Compound, Symmetry, Method, Result
CmHI2, "R3m, No. 160", r²SCAN+rVV10, average Bader volume of Cm 19.4 Å^3; average Bader volume per H atom 8.0 Å^3; average Bader volume per I atom 41.4 Å^3
SrPd3Au9, "C2/m, No. 12", DFT (r2SCAN), average Bader volume per Sr atom 17.6 Å^3; average Bader volume per Pd atom 15.9 Å^3; average Bader volume per Au atom 19.7 Å^3